First-principles data

| formula | space group | system | functional | density of states within about 0.4 eV of the Fermi level [states/eV per atom] |
|---|---|---|---|---|
| TaSnS4 | P-3m1 | neutral H interstitial, 24-atom cell | LDA | 0.255 |